Simulation summary

Compound  System  Method  Remark  Specific surface energy (mean of both faces) [J/m^2]  Energy measured from that of the bulk P21/c monoclinic structure [meV per cation]  Absolute vacuum-level difference between the two surfaces [eV]
unsupported (001) nanosheet comprising 6 cationic layers of m-ZrO$_{2}$ (P21/c)  clean surface, 1×2 supercell  PBEsol on r²SCAN+rVV10 geometries  not checked against measurements  1.43  400.0  0.00